Simulation summary

Within HISS, a •N≡Al2Ga dangling bond with an added F, near the interface of SiO₂ on polar-face Al₀.₂₅Ga₀.₇₅N (1.0 Å into the Al0.25Ga0.75N from interface 2, the N face, (000-1), of Al0.25Ga0.75N against SiO2) (remark: one site in one model; the site was built around H, so may be tight; a lower structure may be missing; not checked against measurements) is found to have an energy required to remove the F atom to a free neutral atom at fixed defect charge 0 of 1.80 eV and a binding energy with respect to free atomic fluorine (positive if favorable) for a Fermi level at the Al₀.₂₅Ga₀.₇₅N valence band edge of 1.80 eV.
Within HISS, the Ge dangling bond backed by Si_2Ge, with added F, in the interface region of SiO₂ on a strain-relaxed Si₀.₅Ge₀.₅(001) substrate (1.4 Å into the Si0.5Ge0.5 from interface 1) (remark: one site in one model; the site was built around H, so may be tight; a lower structure may be missing; not checked against measurements) is found to have an energy required to remove the F atom to a free neutral atom at fixed defect charge 0 of 4.62 eV, a binding energy with respect to free atomic fluorine (positive if favorable) for a Fermi level at the Si₀.₅Ge₀.₅ valence band edge of 4.49 eV, a F binding energy Eb (free-atom reference, positive if bound, EF at Si₀.₅Ge₀.₅ midgap) of 4.62 eV and a fluorine binding energy referenced to the isolated atom in the n-type limit (Fermi energy at the CBM of Si₀.₅Ge₀.₅, positive if favorable) of 4.33 eV.
a vacant N site with F introduced at the defect near the boundary between Si₃N₄ and (001)-oriented Si (3.7 Å into the amorphous Si3N4 from interface 1) was studied in DFT-r2SCAN (remark: one site in one model; not checked against measurements), where its energy required to remove the F atom to a free neutral atom at fixed defect charge +1 equals 4.30 eV, its energy required to remove the F atom to a free neutral atom at fixed defect charge 0 equals 5.28 eV, its F binding energy with respect to the isolated atom, Fermi energy at the valence-band edge of Si (positive if binding is favourable) equals 5.13 eV, its binding energy relative to an isolated F atom with the Fermi level at Si midgap (positive = bound) equals 5.28 eV and its F binding energy with respect to the isolated atom, Fermi energy at the conduction-band edge of Si (positive if binding is favourable) equals 5.03 eV.
Within HISS, a Si dangling bond (backed by three Si) with added F near the interface of HfO2/SiO2 on Si(001) (0.6 Å into the Si from interface 1, the upper (001) face of Si against SiO2) (remark: one site in one model; the site was built around H, so may be tight; a lower structure may be missing; not checked against measurements) is found to have an energy required to remove the F atom to a free neutral atom at fixed defect charge 0 of 5.76 eV, a F binding energy with respect to the isolated atom, Fermi energy at the valence-band edge of Si (positive if binding is favourable) of 5.70 eV, a binding energy relative to an isolated F atom with the Fermi level at Si midgap (positive = bound) of 5.76 eV and a F binding energy with respect to the isolated atom, Fermi energy at the conduction-band edge of Si (positive if binding is favourable) of 5.51 eV.